Relaxed structures from a DFT study of the reaction H* → H(g) (desorption of a radical) at a surface In atom on otherwise clean InSb(110)

They can include metastable forms and reference structures, such as a clean host or a free molecule. Learned potentials proposed many of the starting structures, and made any amorphous part.

A slab (H13In30Sb30, net moment 1 μB), relaxed in r2SCAN+rVV10 with the first 24 atoms held:
73
Lattice="13.8336 0 0 0 13.0424 0 0 0 25" pbc="T T F"
H 0 1.01 6
H 4.611 1.01 6
H 9.222 1.01 6
H 2.306 3.898 6.024
H 6.917 3.898 6.024
H 11.528 3.898 6.024
H 0 7.532 6
H 4.611 7.532 6
H 9.222 7.532 6
H 2.306 10.419 6.024
H 6.917 10.419 6.024
H 11.528 10.419 6.024
In 0 0 7.429
In 4.611 0 7.429
In 9.222 0 7.429
Sb 2.306 4.891 7.429
Sb 6.917 4.891 7.429
Sb 11.528 4.891 7.429
In 0 6.521 7.429
In 4.611 6.521 7.429
In 9.222 6.521 7.429
Sb 2.306 11.412 7.429
Sb 6.917 11.412 7.429
Sb 11.528 11.412 7.429
In 2.303 3.171 9.689
In 6.92 3.171 9.69
In 11.528 3.175 9.695
In 2.311 9.692 9.691
In 6.911 9.692 9.691
In 11.528 9.694 9.691
Sb 4.611 1.535 9.755
Sb 9.224 1.531 9.756
Sb 13.832 1.531 9.756
Sb 4.611 8.049 9.762
Sb 0.001 8.059 9.757
Sb 9.221 8.059 9.757
Sb 2.305 4.776 12.018
Sb 6.917 4.776 12.018
Sb 11.528 4.776 12.034
In 0.002 6.423 12.044
In 9.22 6.423 12.044
Sb 2.309 11.283 12.036
Sb 6.913 11.283 12.036
Sb 11.527 11.291 12.034
In 0.004 12.937 12.04
In 4.611 12.939 12.037
In 9.218 12.938 12.04
In 4.611 6.417 12.053
Sb 0.031 1.593 14.294
Sb 4.611 1.586 14.3
Sb 9.191 1.593 14.294
Sb 0.015 8.091 14.324
Sb 9.206 8.09 14.324
In 11.528 3.199 14.423
Sb 4.61 7.983 14.362
In 2.365 9.701 14.425
In 6.856 9.701 14.424
In 11.527 9.722 14.427
In 2.332 3.279 14.454
In 6.889 3.279 14.454
In 0.028 5.932 16.126
In 9.195 5.931 16.126
In 0.013 12.472 16.064
In 4.611 12.475 16.087
In 9.208 12.472 16.064
In 4.611 6.396 16.728
Sb 2.361 4.632 16.904
Sb 6.861 4.631 16.904
Sb 11.528 4.578 16.901
Sb 2.308 11.092 16.905
Sb 6.913 11.091 16.905
Sb 11.527 11.121 16.896
H 4.611 7.51 18.066

A slab (H13In30Sb30, net moment 1 μB), relaxed in r2SCAN+rVV10 with the first 24 atoms held:
73
Lattice="13.8336 0 0 0 13.0424 0 0 0 25" pbc="T T F"
H 0 1.01 6
H 4.611 1.01 6
H 9.222 1.01 6
H 2.306 3.898 6.024
H 6.917 3.898 6.024
H 11.528 3.898 6.024
H 0 7.532 6
H 4.611 7.532 6
H 9.222 7.532 6
H 2.306 10.419 6.024
H 6.917 10.419 6.024
H 11.528 10.419 6.024
In 0 0 7.429
In 4.611 0 7.429
In 9.222 0 7.429
Sb 2.306 4.891 7.429
Sb 6.917 4.891 7.429
Sb 11.528 4.891 7.429
In 0 6.521 7.429
In 4.611 6.521 7.429
In 9.222 6.521 7.429
Sb 2.306 11.412 7.429
Sb 6.917 11.412 7.429
Sb 11.528 11.412 7.429
In 6.921 3.149 9.663
In 2.308 3.163 9.682
In 11.527 3.164 9.687
In 2.307 9.683 9.682
In 6.908 9.689 9.689
In 11.533 9.691 9.687
Sb 0.002 1.534 9.756
Sb 4.611 1.526 9.763
Sb 9.226 1.523 9.764
Sb 4.61 8.048 9.767
Sb -0.001 8.053 9.761
Sb 9.222 8.064 9.752
Sb 2.299 4.759 12.024
Sb 6.917 4.774 11.979
Sb 11.531 4.761 12.036
In 0.001 6.408 12.038
In 4.599 6.392 12.04
In 9.229 6.404 12.013
Sb 2.299 11.276 12.029
Sb 6.909 11.271 12.048
Sb 11.536 11.297 12.027
In 0.006 12.942 12.038
In 4.603 12.918 12.036
In 9.214 12.919 12.042
Sb 4.574 1.543 14.326
Sb 0.033 1.571 14.319
Sb 9.217 1.552 14.329
In 6.887 3.159 14.323
Sb 4.61 7.981 14.349
Sb 0.018 8.062 14.332
Sb 9.23 8.12 14.267
In 11.537 3.181 14.413
In 2.35 9.697 14.407
In 6.856 9.693 14.437
In 11.56 9.732 14.407
In 2.319 3.272 14.453
In 0.01 5.921 16.14
In 9.373 5.998 16.071
In 0.01 12.444 16.084
In 4.605 12.426 16.11
In 9.21 12.422 16.094
Sb 6.797 4.978 16.478
In 4.294 6.492 16.75
Sb 11.546 4.514 16.943
Sb 2.3 11.045 16.915
Sb 6.91 11.05 16.936
Sb 11.534 11.073 16.912
Sb 2.284 4.534 16.973
H 4.529 7.541 18.113
